Formula	Space group	System	Method	Remark	Result
Al2(B3O7)(OH)	Pnma	(001) face, O termination above 2 Al, from the bulk band edges	r2SCAN	-	ionization potential 7.89 eV
NaSmSe2	R-3m	substitutional iron on the samarium site	r2SCAN+rVV10 with HSE06 band edges	4f levels left out	transition level above valence band (+1/0) 0.23 eV; transition level below conduction band (+1/0) 2.31 eV; transition level above valence band (0/-1) 1.37 eV; transition level below conduction band (0/-1) 1.17 eV
Zr2Pt2GaBi	I-42d	(101) face, ZrBi termination above Pt, from the bulk band edges	r2SCAN	-	ionization potential 4.26 eV
MgCd2Se2S	Cmc2_1	sulfur monovacancy, growth conditions most conducive to defect formation	r2SCAN+rVV10 with HSE06 band edges	further charges may be stable	formation energy with Fermi level at valence band top (charge +2) -0.70 eV; formation energy with Fermi level at valence band top (charge +1) 0.77 eV; formation energy with Fermi level at valence band top (charge 0) 1.53 eV
Ca2Al2Hf2O9	Pbcn	interstitial hydrogen	r2SCAN with HSE06 band edges	further charges may be stable	transition level above valence band (+1/-1) 4.37 eV; transition level below conduction band (+1/-1) 2.47 eV
HfMnGe	P-62m	(11-21) face, 2 Ge termination above 2 Hf	r2SCAN	-	work function 4.37 eV
rhombohedral BaTiO3	R3m	substitutional fluorine on the oxygen site, growth conditions most conducive to defect formation	r2SCAN with HSE06 band edges	further charges may be stable	formation energy with Fermi level in mid gap -1.41 eV
Cs2ZrF6	P-3m1	F vacancy	r2SCAN with HSE06 band edges	-	zero phonon line (hole capture at charge 0) 7.13 eV; relaxation energy (hole capture at charge 0) 1.61 eV; mean phonon energy (hole capture at charge 0) 42 meV; lower bound on the Huang Rhys factor (hole capture at charge 0) 38.0; classical barrier to nonradiative capture (hole capture at charge 0) 4.75 eV; emission peak if radiative (hole capture at charge 0) 5.52 eV